When TlYO2Br2 (space group P21/m) is calculated with HSE06 hybrid DFT, the theoretical lowest direct bandgap is 2.90 eV. When Au3RhCl6 (gold rhodium chloride) (space group R-3) is calculated with HSE06 hybrid DFT, the theoretical lowest direct bandgap is 2.21 eV.